First-principles data

With HSEsol, we obtain for orthorhombic CaLaNiCu (space group Amm2, orthorhombic) a DOS near EF (about ±0.2 eV) of 0.624 states/eV per atom and an average Fermi velocity of 4.235 10⁵ m/s.
With HSEsol, we obtain for orthorhombic MgSc5Cu6 (space group Immm, orthorhombic) a calculated band-gap energy of 0.00 eV.
Calculations on MgNi4Sb (space group F-43m) with DFT (PBEsol) yield a DOS near EF (about ±0.4 eV) of 1.019 states/eV per atom.
With SevenNet-0 (machine-learned potential), we obtain for orthorhombic PbSnTeS (space group Pmmm, orthorhombic) (remark: doubtful: the cell and its end members may not have kept one structure) an energy of mixing ΔE_mix (reference states: PbSnS2 and PbSnTe2, both in space group P4/mmm) of 83.14 meV per atom.
Calculations on hexagonal Nb2CrFe3 (space group P6_3/mmc, hexagonal) with DFT (r2SCAN) (remark: doubtful) yield a magnetic moment per atom of 0.95 μ_B/atom.
Calculations on a neutral Ba monovacancy in monoclinic BaCeI4 (space group C2/c, monoclinic) (24-atom supercell) with DFT (PBEsol) yield a total spin magnetic moment of the cell of 5.391 μB and a highest spin magnetic moment among all atomic sites of 1.064 μB.
With DFT (PBEsol), we obtain for an In-for-Fe substitution (next to 4 Fe and 4 Ga) in D03 Fe3Ga (1/24 substitution) a DOS near EF (about ±0.4 eV) of 0.892 states/eV per atom, an electron spin polarization in an energy window around EF of -25.49 %, a total spin magnetic moment of the cell of 45.7 μB and a highest spin magnetic moment among all atomic sites of 2.428 μB.
Calculations on trigonal BaFeTeO6(11-20) (space group P312, trigonal) (5.1 Å thick layer) with MACE-MPA-0 (machine-learned potential) yield a γ_surf of 0.66 J/m2.
Calculations on a N-for-P substitution in CdGeP2 chalcopyrite (1/16 substitution) with DFT (LDA) (remark: doubtful: it includes the strain energy of another functional's geometry) yield a substitution energy E_sub of 0.41 eV.
With DFT (PBEsol), we obtain for monoclinic Si3CO8 (space group C2, monoclinic) an electron band mass of 0.60 mₑ.
With DFT (PBEsol), we obtain for a S-for-As substitution (site 4 of 5) in monoclinic ordered Ga0.875Al0.125P0.375As0.625 (space group Cm, monoclinic) (1/10 substitution) a calculated maximum gap around the Fermi energy of 0.953 eV and a calculated energy gap between occupied and unoccupied states of 0.000 eV.
With BEEF-vdW, we obtain for rhombohedral CdSnCl6(10-10) (space group R-3, rhombohedral) (9.0 Å thick layer) a calculated band-gap energy of 1.56 eV.
With DFT (PBEsol), we obtain for a neutral Fe monovacancy (site 3 of 6) in tetragonal MnFe9CoPt (space group P4mm, tetragonal) (supercell size: 24 atoms, reference: pure elements) an E_form of 2.48 eV.
With MACE-MPA-0 (machine-learned potential), we obtain for Hf8NiGe3 (space group P422) a compression modulus of 139 GPa.
With HSEsol+SOC, we obtain for tetragonal LaYBi(001) (space group I4/mmm, tetragonal) (8.9 Å thick layer) a calculated band-gap energy of 0.00 eV.
With optB88-vdW, we obtain for hexagonal Pd6Ge2Sb (space group P-62m, hexagonal) a calculated band-gap energy of 0.00 eV.
Calculations on orthorhombic Rh2ZnB(110) (space group Cmcm, orthorhombic) (13.9 Å thick layer) with DFT (PBEsol) yield a γ_surf of 2.32 J/m2.
With DFT (r2SCAN), we obtain for hexagonal MnFe6Ge6(10-11) (space group P6/mmm, hexagonal) (3.8 Å thick layer) (remark: doubtful) an E_vac − EF of 4.64 eV.
With optB86b-vdW, we obtain for tetragonal LaPd4In2(101) (space group I4/mmm, tetragonal) (13.1 Å thick layer) an E_vac − EF of 4.60 eV.
Calculations on the neutral Pd self-interstitial in monoclinic BaPt4Pd8 (space group C2/m, monoclinic) (26-atom supercell) with DFT (r2SCAN) yield a DOS near EF (about ±0.4 eV) of 1.034 states/eV per atom.
Calculations on PbCdSn2Se4 (space group P2/m) with DFT (r2SCAN) yield a lattice parameter a of 7.312 angstrom, a lattice constant b of 4.232 angstrom and a lattice parameter c of 7.345 angstrom.
With DFT (PBEsol), we obtain for the (100) surface of In3BiTe4 (space group I4/mmm) (15.6 Å film) a γ_surf of 0.29 J/m2.
Calculations on tetragonal Ti5AlPb2(101) (space group I4/mcm, tetragonal) (11.6 Å thick layer) with DFT (PBEsol) yield an E_vac − EF of 3.90 eV.
Calculations on orthorhombic ordered Mg0.4Zn0.6O (space group Imm2, orthorhombic) with SevenNet-0 (machine-learned potential) yield an average volume per atom of 12.4 A^3/atom.